F-43m InP host with magnesium incorporated at 1.56% of the indium lattice positions (3.1×10²⁰ cm⁻³), neutral dopants in a periodic supercell, undoped r2SCAN+rVV10 lattice parameters; r2SCAN (remark: not checked against measurements); Δ(E_VBM − EF) on switching on spin-orbit coupling for the pristine host in the rigid-band approximation (RBA) at the same p-type carrier density 0.025 eV
gas-phase dissociative ionization e⁻ + W(OMe)3 → W(OMe)2 + OCH3⁺ (rearranged) + 2 e⁻; PBE0-D3(BJ)//ωB97X-D3(BJ) (remark: not checked against measurements; a ground state's spin is unsure); reaction threshold energy from thermochemistry at 0 K 10.92 eV
TiF₄ on a β-Si₃N₄(0001) substrate with NH₂ and NH areal densities of 6.0 and 6.0 nm⁻², respectively, 0.67 intact molecules per nm²; HSE06-D3//r²SCAN+rVV10 (remark: not checked against measurements); adsorption energy E_ads (negative = exothermic) -1.23 eV
θ-Al2O3 (C2/m), Cl on O's site next to a vacancy of O, in the lowest form on its migration path; PBEsol (remark: not checked against measurements); relaxation volume in charge state +3 with the Fermi level at the valence band maximum 10.6 Å^3; trace of the relaxation volume tensor for q = +3, EF at the CBM 32.1 Å^3
solid Ga(C2H6Se)Cl3 (C2H6Se has SMILES C[Se]C), molecular crystal, space group Pbcm, 4 formula units per primitive cell; PBE0-D4//rev-vdW-DF2 (remark: the same calculation in rev-vdW-DF2 missed its lab check on differences between like compounds; melting and decomposition are ignored; this method overstates metal-organics' vapor pressures, on average over tenfold); decadic logarithm of the saturation pressure p_sat in Pa at 25 °C -1.8; decadic logarithm of the saturation pressure p_sat in Pa at 50 °C -0.4; decadic logarithm of the saturation pressure p_sat in Pa at 100 °C 1.7; decadic logarithm of the saturation pressure p_sat in Pa at 150 °C 3.4; temperature at which the vapour pressure of the solid reaches 1 Torr 384 K
aqueous-phase Ti–N bond scission by F⁻ in the model cluster Ti(OH)₃-NHTi(OH)₃ for the oxidised surface of titanium nitride, 1 M etchant, 3 more waters treated explicitly, bond from the metal to the incoming group forms first; ωB97M-V/SMD//B3LYP-D4 (remark: this method missed its lab check; the metal has fewer neighbors than in many solids, so may react far more easily than its film; the metal may hold too few waters; ωB97M-V's barriers on metals are below measured ones; forms with a further bridge, which can be much lower, were left out); ΔG‡ component at 25 °C from the electronic energy in vacuum -6.5 kJ/mol; continuum solvation term of the activation Gibbs energy ΔG‡ at 25 °C 33.3 kJ/mol; zero-point component ΔE_ZPE of the Gibbs activation energy at 25 °C -8.5 kJ/mol; finite-temperature enthalpy correction to the Gibbs free energy barrier (without ZPVE) at 25 °C -1.3 kJ/mol; −TΔS contribution to ΔG‡ at 25 °C 2.7 kJ/mol
a Ga dangling bond (backed by three N) near the interface of SiO2 on the polar faces of Al0.25Ga0.75N, 0.6 Å into the Al0.25Ga0.75N from interface 1, the metal face, (0001), of Al0.25Ga0.75N against SiO2, total charge 0, reaction: Ga• + H2 → Ga-H + H; r²SCAN+rVV10 (remark: one path at one site in one model; the H2 is bound to the site; the released atom ends up bonded, not free; not checked against measurements); ETS − EIS 0.99 eV; reverse barrier 0.81 eV; total-energy change from initial to final state 0.18 eV
the aqueous cleavage of the Si-N bond of Si(NH2)2-NH in the ring Si(NH2)2NH(SiH2NH)2 (a cluster model of silicon nitride) by HF2⁻, 3 further explicit waters, etchant at 1 mol/L, associative path; r²SCAN-D4/SMD//B3LYP-D4 (remark: this method missed its lab check; the change with temperature is unreliable; ωB97M-V's Si-N barriers are far below those from measured etch rates); lg(k/s⁻¹) per bond from Eyring theory at 80 °C and c(etchant) = 1 mol/L 6.2
Si(111), with one H on each top Si atom, etch step (*Si)GeHF2 + HF(g) → *SiH + GeHF3(g) (HF breaking the last Ge-Si back bond), 1.15 nm² cell; HSE06-D3(BJ)//r²SCAN+rVV10 with a ωB97M-V cluster correction (remark: r2SCAN+rVV10 missed its lab check on barriers); E(TS) − E(adsorbed reactants) 2.11 eV; relative TS energy (separated reactants = 0) 1.78 eV; reverse activation barrier with respect to the adsorbed final state 2.02 eV
amorphous hydrogenated silicon with 10 at.% hydrogen content (simulated as H₁₂Si₁₀₈), reaction Si-Si + NH3 → Si-NH2 + H-Si of one molecule with one Si-Si bond, one typical site, d(Si–Si) = 2.37 Å, attacked Si bound to 4 Si, leaving Si to 4 Si, ∠(attacked–leaving–neighbor) = 90°, 96°, 116°; r²SCAN+rVV10 (remark: not checked against measurements; a learned potential made the glass; other bonds change too; some cells of the glass have a lower form); pre-reaction complex (PRC) formation energy from the free gas molecule and the empty glass host 1.95 eV
gaseous GaC6H16N, the monomer of Ga2(NiPr2)2H4, from the crystal with space group C2/c, 2 formula units per primitive cell, hypothetical packing copied from the Al analogue; rev-vdW-DF2; dipole moment μ 1.20 D; lowest harmonic wavenumber 48 cm⁻¹
isolated neutral La–Pt diatomic system, energy: CM frame, scattering: classical, potential: repulsive part, state: lowest found; scalar-relativistic r²SCAN (remark: not checked against measurements); diffusion cross-section Q⁽¹⁾ at E = 100 eV 5.46 Å²; diffusion cross-section Q⁽¹⁾ at E = 300 eV 3.76 Å²; diffusion cross-section Q⁽¹⁾ at E = 1000 eV 2.26 Å²; diffusion cross-section Q⁽¹⁾ at E = 3000 eV 1.28 Å²
non-crystalline In-Ga oxide of metal composition In:Ga = 1:2, In atom (neighbours O at 2.07, 2.09, 2.11, 2.18 and 2.44 Å; nearest metal Ga at 3.12 Å; 2.35 Å from the defect) at an O vacancy (charge +1; the missing O was bonded to 2 In and 1 Ga; nearest metals Ga at 1.7 Å, In at 2.0 Å, In at 2.3 Å, Ga at 3.4 Å and Ga at 3.4 Å); HSE06 on r²SCAN geometries (remark: not checked against measurements; a learned potential made the glass; this method's Ga and In couplings were 30 to 70% too small in two measured radicals; the isotropic part lacks core polarization; this form is never the stable one in HSE06); isotropic part of the ¹¹⁵In hyperfine tensor 102 MHz; smallest-magnitude eigenvalue of the In-115 hyperfine matrix 97.0 MHz; ¹¹⁵In A-tensor principal value (middle by absolute value) 99.0 MHz; principal value of A(¹¹⁵In) with the largest magnitude 112 MHz
dissociation of adsorbed WO₂Cl₂ into WOCl₂* and O* on Si-terminated t-WSi₂(112) (tetragonal); RPBE//rev-vdW-DF2 (remark: this method puts whole depositions too far uphill; the surface itself rearranges); surface reaction energy ΔE, each adsorbate in its own cell 0.36 eV
cubic zirconium mononitride (ZrN) (Fm3̄m, no. 225), Fᵢ, lowest-energy site, F coordinated by 4 Zr and 4 N, relative to gas-phase F₂; PBEsol on rescaled r²SCAN geometries (remark: not checked against measurements); energy of solution ΔE_sol (ZPE not included) 0.27 eV; zero-point-corrected dissolution energy (zero-point term from r²SCAN) 0.34 eV
non-crystalline In-Zn oxide of metal composition In:Zn = 1:3, O atom (bonded to 2 In and 2 Zn; 2.47 Å from the defect) at interstitial H (charge -1; as a hydroxyl; nearest metals Zn at 2.4 Å, In at 2.5 Å, Zn at 2.6 Å, In at 2.6 Å and Zn at 2.8 Å); r2SCAN (remark: such values missed their lab check; a learned potential made the glass; metals trap two of the electrons, and in HSE06 such forms are almost never as stable as charge +1; includes a lasting rearrangement of the glass); ¹⁷O QCC (C_Q) -2.34 MHz; asymmetry parameter η of the electric field gradient tensor 0.27
hexagonal molybdenum phosphide (MoP) (P6̄m2, no. 187), Co dissolved, Δμi ≤ 0 and vacancy E_f ≥ 0 as the only bounds on the rich limits, no limits from other compounds; RPBE on r²SCAN geometries (remark: the same calculation in r2SCAN missed its lab check; this route is in doubt); equilibrium Ea for P-vacancy-assisted diffusion from the ground-state site, Mo-rich 3.46 eV; activation energy for P-vacancy-mediated diffusion at equilibrium under P-rich conditions, referenced to the most stable site 7.22 eV
polar orthorhombic (Pca21) HfO2 with Sr on 6.25% of the cation sites and compensating vacancies on 3.12% of the O sites, with the dopants filling adjacent cation planes in turn, normal to the polar phase's b axis, stress-free, Hf30Sr2O62 cell; r²SCAN+rVV10; ρ 10.061 g/cm3; effective polar optical phonon frequency 298 cm⁻¹
rutile germanium oxide, Al_Ge, defect charge -1, conc. 1E20 cm-3, w/o free-carrier scattering, directional avg.; PBEsol (partly with r²SCAN force constants) + T-matrix and Boltzmann transport (remark: the same calculation in r2SCAN missed its lab check on dopants that give free carriers; the defect's scattering is probably a little low); κph at 300 K for a 20 nm phonon-boundary scattering length 13.0 W/(m·K); κph at 300 K for a 100 nm phonon-boundary scattering length 23.1 W/(m·K); κph at 300 K for a 1000 nm phonon-boundary scattering length 34.6 W/(m·K)
gallium(III) phosphide (GaP), Hᵢ-Vac_P associate, lowest formation energy configuration for each q; HSE06 (remark: not checked against measurements); change in defect formation energy at -1.5% volumetric strain under hydrostatic deformation, charge state -1, Fermi level at the VBM -99 meV; change in defect formation energy at +1.5% volumetric strain under hydrostatic deformation, charge state -1, Fermi level at the VBM 78 meV; strain-induced change in formation energy of the defect in charge state -1 with the Fermi level at the valence band maximum, most favourable orientation, (001) biaxial strain of -2% -511 meV; strain-induced change in formation energy of the defect in charge state -1 with the Fermi level at the valence band maximum, most favourable orientation, (001) biaxial strain of +2% -153 meV; ΔE_form (-1% strain, uniaxial stress ∥ [110], q = -1, EF at VBM, most stable orientation) -227 meV; ΔE_form (+1% strain, uniaxial stress ∥ [110], q = -1, EF at VBM, most stable orientation) -54 meV
amorphous In-Ga-Zn-O (In:Ga:Zn = 2:3:1), O atom (bonded to 2 In, 1 Ga and 1 Zn; 2.88 Å from the defect) at interstitial H (charge -1; as a hydroxyl; nearest metals Ga at 2.4 Å, In at 2.6 Å, Ga at 2.6 Å, In at 3.0 Å and Zn at 3.1 Å); r2SCAN (remark: not checked against measurements; a learned potential made the glass; metals trap two of the electrons, and in HSE06 such forms are almost never as stable as charge +1; without the cell's charged background, about 0.2 eV higher per unit of positive charge; with the core hole its sign may differ); O 1s binding energy shift without final-state effects, relative to the O average in the defect-free film 0.23 eV; O 1s binding energy shift without final-state effects, relative to the same atom in the absence of the defect -0.01 eV
C_O in the TiN(001)/m-HfO₂(010)/TiN(001) stack with 7.5 excess O per nm², at interface 1, 1.0 Å away from the last atomic plane of the electrode, bonded to 1×Hf and 1×Ti, 9.4×10¹³ cm⁻²; PBEsol (remark: one site in one model; the defect moves or rebonds away from this site; not checked against measurements); formation energy E_form at the metal electrode's Fermi level (chemical potentials from graphite and the O₂ molecule) 4.69 eV
amorphous In-Ga-Zn-O (In:Ga:Zn = 4:2:3), H on metal at an O vacancy holding two H (charge +2); r2SCAN (remark: such values missed their lab check, which had only other elements; a learned potential made the glass); average absolute value of C_Q(²H) across 6 sites 0.050 MHz; minimum magnitude of the ²H quadrupolar coupling constant C_Q over 6 sites 0.026 MHz; ²H nuclear quadrupole coupling constant C_Q (absolute value, maximum over 6 sites) 0.073 MHz; SD (1σ) of abs(C_Q) for ²H over 6 sites 0.020 MHz
gas-phase dissociative electron attachment e⁻ + HfBr(NMe2)2 → HfBr(NMe2)⁻ + NMe2; r²SCAN-D4//ωB97X-D3(BJ) (remark: not checked against measurements); reaction threshold energy from thermochemistry at 0 K 3.31 eV
the gas-phase dissociative electron attachment e⁻ + TeO(OH) → Te(OH) + O⁻; B2GP-PLYP-D3(BJ)//ωB97X-D3(BJ) (remark: not checked against measurements); reaction threshold energy from thermochemistry at 0 K 2.42 eV
amorphous In-Ga-Zn-O (In:Ga:Zn = 2:1:3), O atom (bonded to 2 In and 1 Zn; to 3 In and 1 Zn without the defect; 2.92 Å from the defect) at an O vacancy holding one H (charge -1; as H on metal; the missing O was bonded to 2 In and 2 Zn; nearest metals Zn at 1.9 Å, In at 1.9 Å, Zn at 2.3 Å, In at 2.6 Å and Zn at 3.7 Å); r2SCAN (remark: not checked against measurements; a learned potential made the glass; it may ionize in a larger cell; metals trap two of the electrons, and in HSE06 such forms are almost never as stable as charge +1; without the cell's charged background, about 0.2 eV higher per unit of positive charge; with the core hole its sign may differ); O 1s binding energy shift without final-state effects, relative to the O average in the defect-free film -0.35 eV; O 1s binding energy shift without final-state effects, relative to the same atom in the absence of the defect -0.17 eV
non-crystalline Ga-Zn oxide of metal composition Ga:Zn = 1:5, Zn atom (neighbours O at 1.96, 1.99, 2.13 and 2.22 Å; H at 1.86 Å; nearest metal Zn at 2.77 Å; 1.86 Å from the defect) at an O vacancy holding one H (charge 0; as H on metal; the missing O was bonded to 4 Zn; nearest metals Zn at 1.9 Å, Zn at 1.9 Å, Zn at 1.9 Å, Zn at 2.7 Å and Zn at 2.9 Å); HSE06 on r²SCAN geometries (remark: not checked against measurements; a learned potential made the glass; it may ionize in a larger cell; the isotropic part lacks core polarization; this form is never the stable one in HSE06); ⁶⁷Zn Fermi contact coupling constant 36.0 MHz; ⁶⁷Zn HFC tensor principal value of least magnitude 33.9 MHz; principal ⁶⁷Zn hyperfine coupling constant of intermediate magnitude 34.6 MHz; largest-magnitude principal value of the ⁶⁷Zn hyperfine tensor 39.5 MHz
third TS in the Si-Ge bond-breaking reaction between OH⁻(aq) and the SiGe model cluster SiH₃-GeH₃, 3 further explicit waters, etchant at 1 mol/L, associative path; at this point: H transfer; ωB97M-V/SMD//B3LYP-D4; partial charge on the central Si from IAO population analysis 1.01 e; net atomic charge of the leaving Ge from IAO population analysis -0.12 e
gas-phase dissociative ionization e⁻ + V(O)Me3 → V(O)Me2 + CH3⁺ + 2 e⁻; ωB97M-V//ωB97X-D3(BJ) (remark: not checked against measurements; unsure, as CCSD(T) disagrees); reaction threshold energy from thermochemistry at 0 K 12.06 eV
CH₃CHCHC* → CH₃CCHC* + H* on Ni/Si-terminated NiSi(111); optB88-vdW//rev-vdW-DF2 (remark: the same calculation in rev-vdW-DF2 missed its lab check); forward activation barrier from the adsorbed reactant 0.81 eV
the reaction MoO2* → MoO* + O* on Mo(111); rev-vdW-DF2 (remark: this method puts whole depositions too far uphill); surface reaction energy ΔE, each adsorbate in its own cell 0.47 eV
C on S's site beside C on S's site in the same plane in free-standing monolayer 2H-MoS2; rev-vdW-DF2; stable defect charge q (EF = midgap) 0.00 e